Calculated properties

Calculations on a Zn atom (bonded to 5 O; 2.78 Å from the defect) at interstitial H (charge +1; as a hydroxyl; nearest metals In at 2.4 Å, In at 2.6 Å, Zn at 2.8 Å, In at 2.8 Å and In at 2.8 Å) in amorphous In-Zn-O with In:Zn = 5:1 with r2SCAN meta-GGA (remark: not checked against measurements; a learned potential made the glass; without the cell's charged background, about 0.2 eV higher per unit of positive charge; with the core hole its sign may differ) yield an initial-state zinc 1s core-electron binding energy minus its mean value in the film without defects of 0.49 eV and an initial-state Zn 1s core-level shift (CLS) from the same atom's binding energy in the pristine structure of 0.19 eV.
With r2SCAN on r2SCAN+rVV10 geometries, we obtain for an N atom (in H5N2Si; bonded to H, N and Si) of the adsorbed product of the step O-SiH3* + N2H4 → O-SiH2(NHNH2)* + H2 (earlier: SiH3(NiPr2) binds at O-H and loses NiPr2 as HNiPr2) on OH-terminated α-cristobalite SiO₂(101) bearing 4.9 single Si–OH groups per square nanometer (coverage 0.61 per nm²) (remark: the product may have lower forms) a ground-state Bader charge of N of -1.16 e, a Bader charge on core-ionised N, counting the hole's positive charge of -1.05 e and a number of electrons gained by the adsorbate on core-hole formation from Bader analysis, which overestimates the charge transfer of 0.11.
Calculations on a C atom (in C2H6In; bonded to 3 H and In; one of 2 alike) of reacted InMe3 (split into C2H6BrIn (with Br from the slab, with no bond to the surface) and CH3 (on Si)) on dimerized Si(100) (2×1) with a monolayer of Br, one on each dimer atom (coverage 0.85 per nm²) with r2SCAN ΔSCF on r2SCAN+rVV10 geometries (remark: its lab check passed, but had no case like this; other products may be lower) yield a C 1s core-level binding energy (CLBE, from the surface's pre-adsorption vacuum level, aligned to one measured peak) of 288.54 eV.
Calculations on HI decomposition (HI* → H* + I*) over Br-modified Mo(110) with 6.2 Br adatoms per nm² (1.12 nm² cell) with rev-vdW-DF2 (remark: the saddle is mainly another motion than the bond's breaking) yield an I-H bond length in the transition state (breaking bond) of 1.67 Å, a magnitude of the imaginary frequency at the transition state in the rigid-slab approximation of 122 cm-1, a net Bader charge of the adsorbate at the transition state of 0.04 e and a zero-point energy contribution to the forward activation barrier of -0.02 eV.